Calculated properties

[r²SCAN+U] CuMgO2 (space group C2/m): ΔHf = -1.90 eV atom⁻¹
[r²SCANh] Li6Mg6GaAlP8 (space group F-43m, No. 216): ΔHf = -0.85 eV atom⁻¹
[r²SCAN] Hf2MnIr (space group Fm-3m, No. 225): ΔHf = -0.61 eV atom⁻¹
[r²SCAN] Cs7TlMg4CoMn3(CN)24 (space group R3m, No. 160): ΔHf = -0.33 eV atom⁻¹
[r²SCAN+rVV10] Cu(OH)Br (space group P-1, No. 2): ΔHf = -0.74 eV atom⁻¹
[r²SCAN+rVV10] InGaSbSe (space group P-3m1): ΔHf = -0.39 eV atom⁻¹
[r²SCAN+rVV10] Mn2Au2Te (space group Cmcm, No. 63): ΔHf = -0.30 eV atom⁻¹
[r²SCAN] Ba5CAs2 (space group I-42d): ΔHf = -0.83 eV atom⁻¹
[r²SCAN+U] LiVO2 (space group I41/amd, No. 141): ΔHf = -2.46 eV atom⁻¹
[r²SCANh] Li22Mg5Mn4N18 (space group P1): ΔHf = -0.61 eV atom⁻¹
[r²SCAN] La4NiGa3 (space group Pmm2): ΔHf = -0.56 eV atom⁻¹
[r²SCAN+rVV10] Na4MgWO6 (space group C2, No. 5): ΔHf = -2.33 eV atom⁻¹
[r²SCAN] Fe4Ni2Pt (space group I41/amd, No. 141): ΔHf = -0.15 eV atom⁻¹
[r²SCAN] PdAgGa2 (space group P21/m, No. 11): ΔHf = -0.29 eV atom⁻¹
[r²SCAN] ScNb3Fe8 (space group P-3m1, No. 164): ΔHf = -0.06 eV atom⁻¹
[r²SCAN+U] NaBaFe3O6 (space group Ia-3): ΔHf = -1.84 eV atom⁻¹
[r²SCAN] FeVS4 (space group I-4): ΔHf = -0.58 eV atom⁻¹
[r²SCAN+rVV10] CuTaF8 (space group P21, No. 4): ΔHf = -2.76 eV atom⁻¹
[r²SCAN] YZnGaO4 (space group Cm, No. 8): ΔHf = -2.60 eV atom⁻¹
[r²SCAN] Ni3Pd11Sb2 (space group C2/m, No. 12): ΔHf = -0.20 eV atom⁻¹
[r²SCANh] SrMn2As2 (space group I4/mmm, No. 139): ΔHf = -0.97 eV atom⁻¹
[r²SCAN] NaIn3 (space group Pnma): ΔHf = -0.20 eV atom⁻¹
[r²SCAN+rVV10] AuVSe3 (space group Cmcm, No. 63): ΔHf = -0.40 eV atom⁻¹
[r²SCAN] Y2Mn3Si (space group R-3m, No. 166): ΔHf = -0.29 eV atom⁻¹
[r²SCAN] Y2Si5 (space group P-62m, No. 189): ΔHf = -0.41 eV atom⁻¹
[r²SCAN+rVV10] Zn2In2Se5 (space group Pm, No. 6): ΔHf = -0.75 eV atom⁻¹
[r²SCAN] ZrTa4Mn5 (space group R-3m, No. 166): ΔHf = -0.07 eV atom⁻¹
[r²SCAN] Cr6Co3NiSi2C2 (space group R-3m, No. 166): ΔHf = -0.18 eV atom⁻¹
[r²SCAN] Au2InSn2Si3 (space group R-3m, No. 166): ΔHf = -0.03 eV atom⁻¹
[r²SCAN] Ni5B3 (space group C2/m, No. 12): ΔHf = -0.27 eV atom⁻¹
[r²SCAN+rVV10] YMoSbO7 (space group P63mc, No. 186): ΔHf = -2.18 eV atom⁻¹
[r²SCAN] Li3ScNi2 (space group Pm, No. 6): ΔHf = -0.21 eV atom⁻¹